First-principles data

Crystal & System & Functional & Remark & Result \\
\hline
Ba-122 (Fe2BaAs2) & - & DFT-PBE & doubtful & density of states within about 0.2 eV of the Fermi level 0.653 states/eV per atom \\
gamma-AlLiO2 & (001) slab, film thickness 7.9 Å & HSE06@PBE & - & calculated smallest direct gap 5.401 eV \\